Calculated properties

## the reaction Ir(EtCp)(chd)* + O* → Ir(EtCp)* + cyclo[CH(O)CHCH2CH2CHCH]* on Ir(211), chd: 1,3-cyclohexadiene
rev-vdW-DF2 results
remark: this method missed its lab check; the path may rise further; the barrier may be too low, as DFT didn't follow the whole path; a much lower path may exist; only an estimate, as no saddle converged
energy barrier measured from the isolated adsorbed reactants: 2.74 eV

## zinc-blende SiGe (space group F-43m), P on Si's site next to a vacancy of Si, an ordered alloy, charge 0, spin 1/2, about C1 symmetry, nucleus: Ge with 3 Si at 2.42 to 2.50 Å, 3.64 Å from the atom with the most spin
DD-PBE0 on HSE06 geometries results
remark: the ground state is unsure
spin density integrated over the atom's Voronoi cell: 0.049 electrons

## a-InGaZnO (In:Ga:Zn = 3:1:1), O atom (neighbours Ga at 1.90 Å (which has 4 O), Zn at 1.96 Å (3 O), Zn at 2.11 Å (5 O), In at 2.14 Å (5 O); 2.59 Å from the defect) at an O vacancy holding one H (charge +1; as H on metal; the missing O was bonded to 2 In and 2 Zn; nearest metals Zn at 2.0 Å, In at 2.1 Å, In at 2.4 Å, Zn at 2.6 Å and Zn at 3.1 Å)
HSE06 ΔSCF on r2SCAN geometries results
remark: not checked against measurements; a learned potential made the glass; without the cell's charged background, about 0.2 eV higher per unit of positive charge
O 1s binding energy relative to the average for oxygen in the defect-free film: 1.10 eV

## the gas-phase dissociative ionization e⁻ + CHI2 → CI2 + H⁺ + 2 e⁻
B2GP-PLYP-D3(BJ)//ωB97X-D3(BJ) results
remark: not checked against measurements
thermodynamic energy threshold E$_{thr}$ at 0 K: 17.43 eV

## amorphous In-Ga-Zn oxide (In:Ga:Zn = 4:1:1), O atom (bonded to 3 In and 1 Zn; 3.05 Å from the defect) at an O vacancy (charge +2; the missing O was bonded to 4 In; nearest metals In at 2.3 Å, In at 2.3 Å, In at 2.5 Å, In at 2.6 Å and Ga at 3.7 Å)
DFT-r2SCAN results
remark: such values missed their lab check; a learned potential made the glass
¹⁷O quadrupolar coupling constant C_Q: 3.50 MHz
quadrupole asymmetry parameter η: 0.46

## bare W(110) versus methylated amorphous SiO2 (a model of SiOCH), with 2.8 Si-CH3 and 1.4 OH per nm², initial uptake of bis(ethylcyclopentadienyl)ruthenium after the inhibitor trimethoxy(propyl)silane (100 Pa; a layer with a one-molecule gap in each cell wherever it stays), precursor at 10 Pa
transition-state theory on optB88-vdW//r2SCAN+rVV10 (no better than guessing on published processes) results
remark: r2SCAN+rVV10 missed its lab check on sticking probabilities; first steps on ideal surfaces, not a film's selectivity; one patch of a glass that a learned potential made; the limits are for a further step that takes 1 s or no time; the slab may have a lower form; this approach missed its lab check on selectivity
minimum log10 ratio of the uptake rate on W(110) to that on SiOCH at 150 °C: 14.4
upper limit of log10(R_W(110)/R_SiOCH) for uptake at 150 °C: 18.1

## gas-phase reaction Ir(thd)(cod) → Ir(cod) + thd, cod: 1,5-cyclooctadiene, thd: 2,2,6,6-tetramethyl-3,5-heptanedionato
r2SCAN-D4//PBE0-D3(BJ) results
remark: not checked against measurements
bond dissociation enthalpy, ΔH_298: 500.9 kJ/mol

## a-InGaZnO (In:Ga:Zn = 5:1:6), Zn atom (neighbours O at 1.88, 1.89 and 1.89 Å; nearest metal In at 3.08 Å; 2.48 Å from the defect) at an O vacancy (charge +1; the missing O was bonded to 1 In and 3 Zn; nearest metals In at 2.0 Å, Zn at 2.4 Å, Zn at 2.5 Å, Zn at 2.7 Å and Zn at 3.7 Å)
LAK on r2SCAN geometries results
remark: a learned potential made the glass; this form is never the stable one in HSE06
spin-up minus spin-down s-electron count in the atomic PAW sphere: -0.003 electrons
l = 1 projected spin population in the atom's PAW augmentation sphere: 0.002 electrons
d-projected spin population within the atomic PAW sphere: 0.010 electrons

## ZrO$_2$:Ti (Pca2₁, Ti on 6.25% of cation sites), Zr$_{30}$Ti$_2$O$_{64}$ SQS (one configuration), (001) film strained biaxially by -3%, collective polarization reversal, o-t-o path
DFT-r2SCAN results
remark: not checked against measurements
ΔE$_{sw}$ (switching barrier): 53.6 meV per formula unit
ΔE(reversed − initial), same dopant site occupancy: 2.7 meV per formula unit
P$_s$ = ΔP/2 along the c axis: 63.7 μC/cm2

## gaseous IrO(OH), name: hydroxooxoiridium
binary-encounter-Bethe (BEB) theory on Hartree-Fock orbitals with an ωB97M-V threshold results
remark: not checked against measurements; Hartree-Fock's electronic state may differ from DFT's
ionization rate constant K$_{iz}$ for Maxwellian electrons at T$_e$ = 2 eV: 1.6e-16 m³/s
ionization rate constant K$_{iz}$ for Maxwellian electrons at T$_e$ = 3 eV: 1.3e-15 m³/s
ionization rate constant K$_{iz}$ for Maxwellian electrons at T$_e$ = 5 eV: 9e-15 m³/s
ionization rate constant K$_{iz}$ for Maxwellian electrons at T$_e$ = 10 eV: 4.9e-14 m³/s

## Lu-doped layered hexagonal GaN (16.7% of cation sites, layers held flat), pinned to the wurtzite polymorph's (0001) surface mesh, biaxial in-plane strain of 0%, cation disorder from a single Ga$_{40}$Lu$_8$N$_{48}$ SQS
r2SCAN+rVV10 results
remark: not checked against measurements
total energy difference with respect to the wurtzite-phase film: 455.3 meV per formula unit

## gaseous NiOF⁻, triplet, anion of: fluorooxonickel
PBE0-D3(BJ)//ωB97X-D3(BJ) results
remark: the singlet is spin-contaminated, so the true gap is probably about twice this
S–T gap E$_{singlet}$ − E$_{triplet}$ (without ZPVE): 0.49 eV

## amorphous InGaZnO$_4$, Zn atom (bonded to 5 O; 3.78 Å from the defect) at an O vacancy (charge 0; the missing O was bonded to 3 In and 1 Ga; nearest metals Ga at 1.8 Å, In at 2.0 Å, In at 2.3 Å, In at 2.6 Å and Ga at 3.6 Å)
LAK on r2SCAN geometries results
remark: such values missed their lab check; a learned potential made the glass; it may ionize in a larger cell; the sign means little, as η is near 1
electric quadrupole interaction constant C_Q(⁶⁷Zn): -14.0 MHz

## the reaction CoCp(CO)2(g) + 2 SiH3CH3(g) → CoSi2(s) + C2H4(g) + 5/2 C2H2(g) + 2 CO(g) + 4 H2(g)
optB88-vdW//rev-vdW-DF2 results
remark: this method missed its lab check, putting depositions too far uphill
electronic energy of reaction: 7.14 eV
reaction free energy at 200 °C with each gas at 1 bar: 2.40 eV
reaction free energy at 300 °C with each gas at 1 bar: 1.54 eV
reaction free energy at 400 °C with each gas at 1 bar: 0.68 eV

## diamond cubic silicon (space group Fd-3m, no. 227), Ta at an interstitial site, net magnetization 2 μB (q = +1), 1 μB (q = 0)
HSE06 + one-dimensional multiphonon theory results
remark: the spin is unsure; from an extrapolated curve; other routes probably dominate; such values missed their lab check badly, and real capture can be far faster
direct MPE electron capture cross section at 300 K (initial charge +1): 2.8e-19 cm²
direct MPE electron capture cross section at 150 K (initial charge +1): 8.6e-21 cm²
direct MPE electron capture cross section at 450 K (initial charge +1): 3.5e-18 cm²
electron capture coefficient C$_n$ at 300 K by direct multiphonon capture, initial charge state +1: 5.8e-12 cm³/s
E$_a$ of the electron capture cross section around 300 K, defect initially in charge state +1: 0.16 eV
σ$_p$ (direct multiphonon, 300 K, q = 0): 2.7e-24 cm²

## gaseous TaCl4(OiPr), name: tetrachloro(isopropoxo)tantalum
ωB97M-V//ωB97X-D3(BJ) results
cation energy change on optimisation from the neutral molecule's geometry: -1.14 eV
ΔE for anion relaxation from the neutral equilibrium structure: -0.30 eV

## platinum (Pt) (space group Fm-3m, no. 225), free-standing (110) slab, 0.69 nm thick,, thickness 5 ML, temperature 300 K, current direction [1-10]
r2SCAN on rescaled PBEsol geometries results
remark: not checked against measurements
ballistic conductance per unit width: 17.6 G₀/nm
Sharvin conductance per unit cross section G$_{Sh}$/A: 1.96 ×10¹⁵ S/m²
ballistic conductance per unit area relative to bulk: 0.962
conductivity normalised by its bulk value at the same constant τ: 0.869

## ZrC (space group Fm-3m), Cu migration by the vacancy mechanism, on C's site, paired with a vacancy of C
RPBE on r2SCAN geometries results
remark: the same calculation in r2SCAN missed its lab check
E$_a$ for diffusion at constant c$_v$: 2.69 eV

## amorphous SiO$_2$ film surface with an areal OH density of 4.1/nm², reaction Ru(C6H6)(chd) → Ru(C6H6)* + chd (Ru(C6H6)(chd) = (benzene)(1,3-cyclohexadiene)ruthenium) at a full inhibitor layer of bis(dimethylamino)dimethylsilane (bound by SiMe2(NMe2)2 + H* → SiC4H12N* + C2H7N; 2.1 per nm²), less one molecule per cell,, supercell area of 1.45 nm²
HSE06-D3(BJ)//r2SCAN+rVV10 results
remark: not checked against measurements; from a constrained structure, not a true saddle; one patch of a glass that a learned potential made; the constraint may raise the top; the reference layer relaxed to a lower form; the slab has a lower form; the true top may be higher
transition-state energy relative to the separated reactants: 2.86 eV
energy barrier with respect to the adsorbed state: 3.77 eV
shift of the transition-state energy by the inhibitor, inhibited less uninhibited surface, each at its best site: 2.15 eV

## surface reaction CHNH$_2$_ads → CNH$_2$_ads + H_ads on CoAl(110), Al/Co termination
harmonic transition-state theory on optB88-vdW//rev-vdW-DF2 results
remark: the same calculation in rev-vdW-DF2 missed its lab check on barriers; the saddle is mainly another motion than the bond's breaking
base-10 logarithm of the forward reaction rate constant in s⁻¹ at 200 °C: 11.6
base-10 logarithm of the forward reaction rate constant in s⁻¹ at 300 °C: 11.9
base-10 logarithm of the forward reaction rate constant in s⁻¹ at 400 °C: 12.1
log10 of the reverse reaction rate per site in s⁻¹ at unit coverages and 300 °C: 1.3

## rutile-phase TiO$_2$, (101) film strained 50% of the way to the lattice of RhO2, space group P21/c, the ideal rutile cell's axes, single domain at 0 K and fixed strain
DFT-PBEsol results
remark: the same calculation in r2SCAN+rVV10 missed its lab check; functionals disagree over twofold along one direction; undoped rutile TiO2 comes out much too soft
minimum eigenvalue of the total (electronic + ionic) dielectric tensor: 266
intermediate principal static relative permittivity: 338
ε$_{static}$ (largest eigenvalue): 800

## adsorbate-free Rh(111), N atom (in NH2; bonded to 2 H, and to 2 Rh of the surface; one of 2 alike) of the adsorbed product of the step N2H4 → NH2* + NH2* (N2H4 dissociates at its N-N bond), surface coverage 1.01 nm⁻²
r2SCAN on r2SCAN+rVV10 geometries results
remark: the product may have lower forms
Q$_{Bader}$ of N (ground state): -1.09 e
final-state partial charge on N from Bader analysis, including the charge of the core hole: -1.16 e
adsorbate Bader electron gain in the core-hole state (overstates charge transfer): 0.68

## gaseous TeBr4⁻, doublet, anion of: tellurium tetrabromide
ωB97X-D3(BJ) results
zero-point energy correction: 0.071 eV
smallest harmonic wavenumber: 24 cm^-1
highest ν$_{harm}$: 209 cm^-1

## C2 Cl5 La4 (space group Immm, no. 71), r²SCAN geometry, a < b < c setting
DFT-r2SCAN results
remark: without dispersion, so weakly bound layers or chains may lie too far apart
a-axis ρ₀λ figure of merit in the constant-mean-free-path approximation: 24.7 ×10⁻¹⁶ Ω m²
(ρ₀λ)_b, constant mean free path: 221 ×10⁻¹⁶ Ω m²
resistivity–mean free path product for transport along c, constant-λ approximation: 3470 ×10⁻¹⁶ Ω m²
ratio λ/⟨σ⟩ of mean free path to direction-averaged conductivity (constant λ): 66.3 ×10⁻¹⁶ Ω m²

## a-In-Zn-O (cation ratio In:Zn = 1:3), O atom (bonded to 2 In and 2 Zn; 2.80 Å from the defect) at interstitial H (charge -1; as a hydroxyl; nearest metals Zn at 2.3 Å, Zn at 2.3 Å, Zn at 2.4 Å, Zn at 2.5 Å and Zn at 2.7 Å)
HSE06 on r2SCAN geometries results
remark: such values missed their lab check; a learned potential made the glass; it may ionize in a larger cell; metals trap two of the electrons, and in HSE06 such forms are almost never as stable as charge +1; includes a lasting rearrangement of the glass
¹⁷O quadrupolar coupling constant C_Q: -1.06 MHz

## wurtzite Al$_{0.67}$Sc$_{0.33}$N(0001) capacitor with short-circuited Mo(110) electrodes, 8 cation planes thick, ordered alloy with zigzag chains of the rarer cation, bcc Mo strained to fit the film, abrupt single-domain model, with 1 N added for each outermost cation at its top interface, polarized toward the top interface
LDA on r2SCAN+rVV10 geometries results
remark: the same calculation in HSE06 missed its lab check
Schottky barrier for electrons Φ$_{Bn}$ (P away from the contact): 0.85 eV
E$_C$ − E$_F$ at the interface that the polarisation points towards: 1.72 eV
φ$_{Bp}$ at the interface where P points from the electrode into the film: 2.02 eV
hole injection barrier at the electrode to which the polarization points: 1.15 eV

## formation of NH$_2$NH* and H* from N$_2$H$_4$* on the Ru(0001) slab with EtCp preadsorbed at a surface density of 1.9 nm⁻², A = 1.59 nm²
optB88-vdW//rev-vdW-DF2 results
remark: the same calculation in rev-vdW-DF2 missed its lab check on clean surfaces' barriers; any barrier to entering the layer is left out
transition-state energy relative to the gas-phase reactant: -0.25 eV

## a-InGaZnO (In:Ga:Zn = 2:1:3), O atom (bonded to 1 In and 3 Zn; 3.21 Å from the defect) at an O vacancy (charge 0; the missing O was bonded to 1 In, 1 Ga and 2 Zn; nearest metals Ga at 1.7 Å, In at 1.9 Å, Zn at 2.0 Å, Zn at 2.6 Å and Ga at 2.8 Å)
DFT-r2SCAN results
remark: such values missed their lab check; a learned potential made the glass; it may ionize in a larger cell
¹⁷O quadrupolar coupling constant C_Q: -3.28 MHz
quadrupole asymmetry parameter η: 0.76

## gaseous Si(NH2)4, name: tetraaminosilane
r2SCAN-D4//ωB97X-D3(BJ) results
remark: not checked against measurements
vertical ionization energy: 8.37 eV
adiabatic ionization potential: 8.04 eV

## hydroxylated (-111) face of monoclinic-phase HfO$_2$ bearing 2.3 terminal and 2.3 bridging OH groups per square nanometer, surface O atom (bonded to H and Hf, and to In of the adsorbate; 0.1 Å above the adsorbate-free surface's top heavy atom) beside intact adsorbed InMe3, surface coverage 0.76 nm⁻²
r2SCAN on r2SCAN+rVV10 geometries results
Q$_{Bader}$ of O (ground state): -1.29 e
final-state partial charge on O from Bader analysis, including the charge of the core hole: -0.82 e

## aqueous equilibrium [WO3(OH)]⁻ + C2H5NO2 ⇌ [WO2(C2H4NO2)(OH)2]⁻, ligand, in any protonation state: glycinate
ωB97M-V/SMD//B3LYP-D4 with no outer waters results
remark: not checked against measurements, and ωB97M-V/SMD's mean absolute error on binding constants is 8.1 log units
log_10 K (25 °C): 3.3
standard Gibbs energy of reaction (Δ$_r$G°) at 25 °C: -18.9 kJ/mol

## antipolar orthorhombic (Pbca) ZrO$_2$ doped with 18.8 cat.% Ge, fully relaxed, single Zr$_{26}$Ge$_6$O$_{64}$ SQS
DFT-r2SCAN results
remark: not checked against measurements
calculated VBM–CBM gap (counting any defect levels): 3.68 eV